{"formula": "β-Si₃N₄(0001) surface with 6.0 NH₂ and 6.0 NH groups per nm²", "case": "C atom (in C3H7Cl2Si; bonded to 3 H and C) of the adsorbed product of the step N-H* + Si(nPr)Cl3 → N-Si(nPr)Cl2* + HCl, surface coverage 0.67 nm⁻²", "xc": "PBEsol ΔSCF on r²SCAN+rVV10 geometries", "remark": "its lab check passed, but had no case like this; the product may have lower forms", "BE(C 1s) relative to E_vac of the surface prior to adsorption (single-line experimental calibration) [eV]": 289.19}
{"formula": "α-quartz SiO₂(0001) with a geminal silanol density of 9.7 nm⁻²", "case": "C atom (bonded to 3 H and C; one of 3 alike) of intact adsorbed AlEt3, surface coverage 0.70 nm⁻²", "xc": "PBEsol ΔSCF on r²SCAN+rVV10 geometries", "remark": "its lab check passed, but had no case like this", "BE(C 1s) relative to E_vac of the surface prior to adsorption (single-line experimental calibration) [eV]": 289.45}
{"formula": "Si0.5Ge0.5(100), with OH on each dimer's Si and H on its Ge, on alternate sides of the row", "case": "C atom (in C5H8O2; bonded to O and 2 C) of reacted acetylacetone (enol) (inserted into a surface Ge-Si bond), coverage 0.82 per nm²", "xc": "PBEsol ΔSCF on r²SCAN+rVV10 geometries", "remark": "one random arrangement of the alloy; other products may be lower; less sure, as electrons probably drifted into a level that the hole pulls down", "BE(C 1s) relative to E_vac of the surface prior to adsorption (single-line experimental calibration) [eV]": 290.67}
{"formula": "bare Mo(110) surface", "case": "C atom (bonded to H and 2 C, and to Mo of the surface; C-C 1.43 to 1.46 Å, C-surface Mo 2.21 Å; one of 2 alike) of intact adsorbed benzaldehyde, surface coverage 0.89 nm⁻²", "xc": "PBEsol ΔSCF on r²SCAN+rVV10 geometries", "remark": "its lab check passed, but had no case like this", "C 1s core-level binding energy relative to EF (calibrated against one experimental peak) [eV]": 284.10}
{"formula": "clean α-Al₂O₃(0001)", "case": "C atom (bonded to 3 H and C; C-C 1.47 Å) of intact adsorbed acetylacetone (enol), surface coverage 0.73 nm⁻²", "xc": "HSE06 ΔSCF on r²SCAN+rVV10 geometries", "remark": "at best metastable, as a reacted form is lower", "BE(C 1s) relative to E_vac of the surface prior to adsorption (single-line experimental calibration) [eV]": 291.15}
{"formula": "Ru(0001) with one hcp-bound O atom per four top-layer Ru atoms (2×2 periodicity)", "case": "C atom (bonded to 2 H, O and C; one of 4 alike) of intact adsorbed Si(OEt)4, surface coverage 0.99 nm⁻²", "xc": "RPBE ΔSCF on r²SCAN+rVV10 geometries", "remark": "its lab check passed, but had no case like this; the hole is probably overscreened in this small cell", "C 1s core-level binding energy relative to EF (calibrated against one experimental peak) [eV]": 286.30}
{"formula": "clean RuAl(110) slab", "case": "C atom (bonded to 3 H and Pt, and to 2 Ru of the surface) of intact adsorbed Pt(MeCp)Me3, surface coverage 1.00 nm⁻²", "xc": "RPBE ΔSCF on r²SCAN+rVV10 geometries", "remark": "its lab check passed, but had no case like this; partly dissociated, with a bond stretched by over 18%; at best metastable, as a reacted form is lower", "C 1s core-level binding energy relative to EF (calibrated against one experimental peak) [eV]": 284.28}
{"formula": "bare Rh(111) surface", "case": "C atom (bonded to 3 H and C; 6.5 Å above the adsorbate-free surface's top heavy atom) of intact adsorbed Si(OEt)4, surface coverage 1.01 nm⁻²", "xc": "RPBE ΔSCF on r²SCAN+rVV10 geometries", "remark": "its lab check passed, but had no case like this; the hole is probably overscreened in this small cell; a charge-transfer final state, so the main line may lie higher", "C 1s core-level binding energy relative to EF (calibrated against one experimental peak) [eV]": 286.45}